Simulation summary

| Compound | System | Method | Remark | Relative enthalpy ΔH at 298 K (isolated reactants taken as zero) [kJ mol⁻¹] |
|---|---|---|---|---|
| the product complex of the gas-phase ligand exchange Ni(dmap)2 + Si2H6 → NiH(dmap) + CH3N(CH3)CH2CH(CH3)OSiH2SiH3 | singlet; dmap: 1-dimethylamino-2-propoxide | r2SCAN-D4//ωB97X-D3(BJ) | not checked against measurements | -16.2 |
| the reactant complex of the gas-phase protolysis ZrF4 + (CH3)3CNH2 → Zr((CH3)3CNH)F3 + HF | singlet | r2SCAN-D4//ωB97X-D3(BJ) | not checked against measurements | -102.2 |
| reactant complex of the gas-phase protolysis Al(CH3CH(CH3)O)(CH3)2 + CH3SH → Al(CH3S)(CH3)2 + CH3CH(CH3)OH | calculated as a singlet | ωB97M-V//ωB97X-D3(BJ) | not checked against measurements | -56.0 |
| product adduct in the gas-phase ligand-exchange reaction of GaHF2 with BH3 to give GaH2F and BH2F | calculated as a singlet | PW6B95-D3(BJ)//ωB97X-D3(BJ) | not checked against measurements | -153.2 |